Within r2SCAN+rVV10, the reaction TiBr4 → TiBr3* + Br* at a full inhibitor layer of aniline (bound by aniline → C6H6N* + ½ H2; 5.4 per nm²) on bare Cu(111) surface (1.48 nm² periodic slab model) (remark: not checked against measurements; a surface atom is drawn up, over an unknown barrier; includes a rearrangement of the surface; the inhibitors move aside, over an unknown barrier) is found to have an adsorbed-product state energy with respect to the isolated reactants of 0.43 eV.
Within ωB97M-V//r2SCAN+rVV10, the reaction O-H* + HfCl4 → O-HfCl3* + HCl at a full inhibitor layer of (dimethylamino)trimethylsilane (bound by SiMe3(NMe2) + H* → SiC3H9* + C2H7N; 3.1 per nm²), less one molecule per cell, on surface-hydroxylated (1̄11)-oriented monoclinic HfO₂ carrying 2.3 terminally bound and 2.3 bridged OH per nm² (1.31 nm² periodic slab model) (remark: not checked against measurements; the reference layer relaxed to a lower form) is found to have a reaction energy between isolated reactants and isolated products of -1.69 eV.